Simulation summary

r2SCAN+rVV10 run on Ir(111) with one fcc-bound O atom per four top-layer Ir atoms (2×2 periodicity), surface O atom (bonded to Ir, and to Si of the adsorbate; 0.8 Å above the adsorbate-free surface's top heavy atom) beside reacted SiBr4 (split into Br2Si (on Ir and O) and 2 × Br (on Ir)), 0.98 nm⁻² coverage (remark: other products may be lower) finished: bond length O-Ir = 2.07 Å, bond length O-Si (to the adsorbate) = 1.61 Å